| Compound | Symmetry | Case | Theory | Volume per atom [Å3/atom] |
|---|---|---|---|---|
| PdCoSi4 | R-3m | - | PBEsol | 14.0 |
| rhombohedral La<sub>2</sub>PbI<sub>2</sub> | R-3m | -0.5% equibiaxial strain in (001) | PET-OMat-S+D3(BJ) (machine-learned potential) | 39.2 |